1. Sc3AlTe6 (R-3, rhombohedral): optB88-vdW (remark: doubtful: it includes the strain energy of another functional's geometry) energy of mixing from Sc2Te3 and Al2Te3 in the R-3 structure 18.44 meV/atom